Calculated properties

Mg4GeSi (space group R-3m) | r2SCAN, Reuss's bound at 300 K | r2SCAN Reuss-averaged bulk modulus at 300 K 54.0 GPa